| formula | system | theory | remark | relative phase energy with the monoclinic film taken as zero [meV per formula unit] |
|---|---|---|---|---|
| orthorhombic antipolar Hf$_{0.5}$Zr$_{0.5}$O$_{2}$ (space group No. 61, Pbca) containing silicon on 6.25% of its cation sites | on a (111) polar-phase template at +2% epitaxial strain, in its own energetically favored orientation, one Hf$_{15}$Zr$_{15}$Si$_{2}$O$_{64}$ quasirandom configuration | HSE06 on r²SCAN+rVV10 geometries | not checked against measurements | 50.0 |
| silicon-doped HfO$_{2}$ in the polar Pca2_1 phase, Si on 6.25% of cation sites | on a (001) polar-phase template at +2% epitaxial strain, in its own energetically favored orientation, one Hf$_{30}$Si$_{2}$O$_{64}$ quasirandom configuration | HSE06 on r²SCAN+rVV10 geometries | not checked against measurements | 70.2 |
| tetragonal polymorph of ZrO$_{2}$ (P42/nmc) with silicon replacing 6.25% of the host cations | on a (001) polar-phase template at +2% epitaxial strain, in its own energetically favored orientation, one Zr$_{30}$Si$_{2}$O$_{64}$ quasirandom configuration | LDA | the same calculation in r2SCAN+rVV10 missed its lab check; the tetragonal cell is distorted, and is tetragonal only on average | 25.7 |